{"compound": "Y6IrO12", "space_group": "R-3, no. 148", "method": "DFT (r2SCAN)", "formation energy from the elements [eV per atom]": -3.3}
{"compound": "MgCd2P2", "space_group": "P-3m1, no. 164", "method": "r2SCAN+rVV10", "shear modulus μ [GPa]": 26, "Young's modulus [GPa]": 68}